Calculations on an ordered monolayer of the amine C18H39N (R-NH2 → RNH2*, R = octadecyl) on bare β-Mo2N(001) (5.54 molecules per nm², 1 per cell) with rev-vdW-DF2 (remark: not checked against measurements; r2SCAN+rVV10's magnetism here may be an artefact; the uncoated surface has a lower, rebuilt form) yield a per-molecule reaction energy ΔE_r (from the uncoated surface and gaseous reactant, ΔE_r < 0 favorable) of -2.40 eV and a ΔE_rxn per unit area (vs uncoated surface + gas, negative if exothermic) of -13.3 eV/nm². With optB88-vdW on rev-vdW-DF2 geometries, we obtain for an ordered monolayer of the thiol C18H38S (R-SH → RS* + ½ H2, R = octadecyl) on (111) face of bare aluminum (4.84 molecules per square nanometre, with 1 in the computational cell) (remark: not checked against measurements; a thicker slab binds a little more weakly) a per-molecule reaction energy ΔE_r (from the uncoated surface and gaseous reactant, ΔE_r < 0 favorable) of -3.25 eV. With BEEF-vdW on rev-vdW-DF2 geometries, we obtain for an ordered monolayer of the carboxylic acid C13H26O2 (R-COOH → RCOO* + H*, R = dodecyl, H* on a surface anion) on bare rutile GeO2(110) (3.74 molecules per square nanometre, with 2 in the computational cell) (remark: not checked against measurements; sensitive to the slab's thickness) a per-molecule reaction energy ΔE_r (from the uncoated surface and gaseous reactant, ΔE_r < 0 favorable) of -2.31 eV. With rev-vdW-DF2, we obtain for an ordered monolayer of the thiol C11H22S (R-SH → RS* + H*, R = undec-10-enyl, H* on a surface anion) on pristine AlN(10-10) (3.24 molecules per square nanometre, with 1 in the computational cell) (remark: not checked against measurements) a per-molecule reaction energy ΔE_r (from the uncoated surface and gaseous reactant, ΔE_r < 0 favorable) of -3.83 eV and a ΔE_rxn per unit area (vs uncoated surface + gas, negative if exothermic) of -12.4 eV/nm². Calculations on an ordered monolayer of the alkyne C20H38 (R-C≡CH → RCC* + ½ H2, R = octadecyl) on (0001) face of bare cobalt (4.76 molecules per square nanometre, with 1 in the computational cell) with rev-vdW-DF2 (remark: not checked against measurements) yield a per-molecule reaction energy ΔE_r (from the uncoated surface and gaseous reactant, ΔE_r < 0 favorable) of -3.50 eV, a ΔE_rxn per unit area (vs uncoated surface + gas, negative if exothermic) of -16.6 eV/nm² and a WF of the uncoated surface of 5.23 eV. Calculations on an ordered monolayer of the aminosilane C15H33NSi (O-H* + R-SiMe2(NMe2) → O-SiMe2R* + HNMe2, R = undec-10-enyl) on hydroxylated α-Al2O3(0001), with 15.3 bridging OH per nm² (3.41 molecules per nm², 2 per cell) with rev-vdW-DF2 (remark: not checked against measurements) yield a per-molecule reaction energy ΔE_r (from the uncoated surface and gaseous reactant, ΔE_r < 0 favorable) of -0.08 eV and a ΔE_rxn per unit area (vs uncoated surface + gas, negative if exothermic) of -0.3 eV/nm². With rev-vdW-DF2, we obtain for an ordered monolayer of the amine C8H19N (R-NH2 → RNH2*, R = octyl) on bare Pd(111) (5.09 molecules per nm², 1 per cell) (remark: not checked against measurements; r2SCAN+rVV10's magnetism here may be an artefact) a per-molecule reaction energy ΔE_r (from the uncoated surface and gaseous reactant, ΔE_r < 0 favorable) of -1.39 eV, a ΔE_rxn per unit area (vs uncoated surface + gas, negative if exothermic) of -7.1 eV/nm² and a WF of the uncoated surface of 5.57 eV. With r2SCAN+rVV10 on rev-vdW-DF2 geometries, we obtain for an ordered monolayer of the phosphonic acid C6H2F5O3P (R-PO(OH)2 → RPO3H* + H*, R = pentafluorophenyl, H* on a surface anion) on bare rutile SnO2(110) (2.33 molecules per nm², 1 per cell) (remark: not checked against measurements; sensitive to the slab's thickness; protons moved, so the layer isn't quite the equation's product) a per-molecule reaction energy ΔE_r (from the uncoated surface and gaseous reactant, ΔE_r < 0 favorable) of -4.57 eV. Calculations on an ordered monolayer of C6H6O (R-OH → RO* + H*, R = phenyl, H* on a surface anion) on bare wurtzite ZnO(10-10) (2.98 molecules per nm², 1 per cell) with r2SCAN+rVV10 on rev-vdW-DF2 geometries (remark: not checked against measurements) yield a per-molecule reaction energy ΔE_r (from the uncoated surface and gaseous reactant, ΔE_r < 0 favorable) of -2.38 eV. With BEEF-vdW on rev-vdW-DF2 geometries, we obtain for an ordered monolayer of the carboxylic acid C12H24O3 (R-COOH → RCOO* + ½ H2, R = 11-hydroxyundecyl) on (111) face of bare nickel (3.85 molecules per square nanometre, with 1 in the computational cell) (remark: not checked against measurements) a per-molecule reaction energy ΔE_r (from the uncoated surface and gaseous reactant, ΔE_r < 0 favorable) of -1.44 eV and a WF of the uncoated surface of 5.28 eV. Calculations on an ordered monolayer of the alcohol C12H26O (R-OH → RO* + H*, R = dodecyl, H* on a surface anion) on pristine RuO2(110) (3.4 molecules per square nanometre, with 2 in the computational cell) with r2SCAN+rVV10 on rev-vdW-DF2 geometries (remark: not checked against measurements; r2SCAN+rVV10's magnetism here may be an artefact; without spin, though the layer may be magnetic) yield a per-molecule reaction energy ΔE_r (from the uncoated surface and gaseous reactant, ΔE_r < 0 favorable) of -2.76 eV. Calculations on an ordered monolayer of the carboxylic acid C13H23F3O2 (R-COOH → RCOO* + H*, R = 12,12,12-trifluorododecyl, H* on a surface anion) on bare (101)-oriented anatase TiO2 substrate (3.88 molecules per square nanometre, with 3 in the computational cell) with r2SCAN+rVV10 on rev-vdW-DF2 geometries (remark: not checked against measurements; protons moved, so the layer isn't quite the equation's product) yield a per-molecule reaction energy ΔE_r (from the uncoated surface and gaseous reactant, ΔE_r < 0 favorable) of -2.41 eV. Calculations on an ordered monolayer of the phosphonic acid C6H7O3P (R-PO(OH)2 → RPO3H* + ½ H2, R = phenyl) on (111) face of bare iridium (3.93 molecules per square nanometre, with 2 in the computational cell) with rev-vdW-DF2 (remark: not checked against measurements; a thicker slab probably binds a little more strongly) yield a per-molecule reaction energy ΔE_r (from the uncoated surface and gaseous reactant, ΔE_r < 0 favorable) of -1.67 eV and a ΔE_rxn per unit area (vs uncoated surface + gas, negative if exothermic) of -6.5 eV/nm². Calculations on an ordered monolayer of the carboxylic acid C11H5F17O2 (R-COOH → RCOO* + ½ H2, R = 1H,1H,2H,2H-perfluorodecyl) on (111) face of bare silver (2.78 molecules per square nanometre, with 1 in the computational cell) with BEEF-vdW on rev-vdW-DF2 geometries (remark: not checked against measurements) yield a per-molecule reaction energy ΔE_r (from the uncoated surface and gaseous reactant, ΔE_r < 0 favorable) of -0.92 eV and a WF of the uncoated surface of 4.65 eV. Calculations on an ordered monolayer of the amine C8H19N (R-NH2 → RNH2*, R = octyl) on bare WC(0001), ending in W (3.9 molecules per square nanometre, with 2 in the computational cell) with optB88-vdW on rev-vdW-DF2 geometries (remark: not checked against measurements) yield a per-molecule reaction energy ΔE_r (from the uncoated surface and gaseous reactant, ΔE_r < 0 favorable) of -2.00 eV. With r2SCAN+rVV10 on rev-vdW-DF2 geometries, we obtain for an ordered monolayer of the phosphonic acid C10H6F17O3P (R-PO(OH)2 → RPO3H* + H*, R = 1H,1H,2H,2H-perfluorodecyl, H* on a surface anion) on pristine GaN(10-10) (2.43 molecules per square nanometre, with 2 in the computational cell) (remark: not checked against measurements; protons moved, so the layer isn't quite the equation's product) a per-molecule reaction energy ΔE_r (from the uncoated surface and gaseous reactant, ΔE_r < 0 favorable) of -6.27 eV. With rev-vdW-DF2, we obtain for an ordered monolayer of the alkyne C12H5F17 (R-C≡CH → RCC* + ½ H2, R = 1H,1H,2H,2H-perfluorodecyl) on pristine TiN(100) (2.8 molecules per square nanometre, with 1 in the computational cell) (remark: not checked against measurements) a per-molecule reaction energy ΔE_r (from the uncoated surface and gaseous reactant, ΔE_r < 0 favorable) of -0.98 eV, a ΔE_rxn per unit area (vs uncoated surface + gas, negative if exothermic) of -2.7 eV/nm² and a WF of the uncoated surface of 3.20 eV. Calculations on an ordered monolayer of the carboxylic acid C9H18O2 (R-COOH → RCOO* + ½ H2, R = octyl) on pristine RuAl(110) (3.19 molecules per square nanometre, with 2 in the computational cell) with rev-vdW-DF2 (remark: not checked against measurements; r2SCAN+rVV10's magnetism here may be an artefact) yield a per-molecule reaction energy ΔE_r (from the uncoated surface and gaseous reactant, ΔE_r < 0 favorable) of -1.84 eV, a ΔE_rxn per unit area (vs uncoated surface + gas, negative if exothermic) of -5.9 eV/nm² and a WF of the uncoated surface of 4.95 eV. With rev-vdW-DF2, we obtain for an ordered monolayer of the alcohol C8H18O (R-OH → RO* + H*, R = octyl, H* on a surface anion) on bare tetragonal SrTiO3(001), TiO2-ended (3.3 molecules per square nanometre, with 1 in the computational cell) (remark: not checked against measurements) a per-molecule reaction energy ΔE_r (from the uncoated surface and gaseous reactant, ΔE_r < 0 favorable) of -2.00 eV and a ΔE_rxn per unit area (vs uncoated surface + gas, negative if exothermic) of -6.6 eV/nm². With BEEF-vdW on rev-vdW-DF2 geometries, we obtain for an ordered monolayer of the silanetriol C7H10O3Si (O-H* + R-Si(OH)3 → O-Si(OH)2R* + H2O, R = benzyl) on α-SiO2(0001) (quartz) bearing 9.7 geminal Si-OH groups per nm² (4.87 molecules per square nanometre, with 2 in the computational cell) (remark: not checked against measurements; the silanes aren't cross-linked; includes a rearrangement of the surface) a per-molecule reaction energy ΔE_r (from the uncoated surface and gaseous reactant, ΔE_r < 0 favorable) of -0.22 eV. Calculations on an ordered monolayer of the alkyne C10H18 (C-H* + R-C≡CH → C-CH=CHR*, R = octyl) on diamond(111) surface whose top C atoms each carry one H (4.56 molecules per square nanometre, with 1 in the computational cell) with r2SCAN+rVV10 on rev-vdW-DF2 geometries (remark: not checked against measurements) yield a per-molecule reaction energy ΔE_r (from the uncoated surface and gaseous reactant, ΔE_r < 0 favorable) of -1.92 eV. Calculations on an ordered monolayer of the thiol C6HF5S (R-SH → RS* + ½ H2, R = pentafluorophenyl) on bare NiAl(110) (3.46 molecules per nm², 2 per cell) with optB88-vdW on rev-vdW-DF2 geometries (remark: not checked against measurements) yield a per-molecule reaction energy ΔE_r (from the uncoated surface and gaseous reactant, ΔE_r < 0 favorable) of -1.51 eV. Calculations on an ordered monolayer of the phosphonic acid C2H7O3P (R-PO(OH)2 → RPO3H* + ½ H2, R = ethyl) on (111) face of bare platinum (4.28 molecules per square nanometre, with 2 in the computational cell) with r2SCAN+rVV10 on rev-vdW-DF2 geometries (remark: not checked against measurements) yield a per-molecule reaction energy ΔE_r (from the uncoated surface and gaseous reactant, ΔE_r < 0 favorable) of -1.14 eV and a WF of the uncoated surface of 5.84 eV. With BEEF-vdW on rev-vdW-DF2 geometries, we obtain for an ordered monolayer of the alkyne C12H5F17 (R-C≡CH → RCC* + ½ H2, R = 1H,1H,2H,2H-perfluorodecyl) on bare Ru(0001) (2.65 molecules per nm², 1 per cell) (remark: not checked against measurements) a per-molecule reaction energy ΔE_r (from the uncoated surface and gaseous reactant, ΔE_r < 0 favorable) of -2.83 eV and a WF of the uncoated surface of 5.24 eV.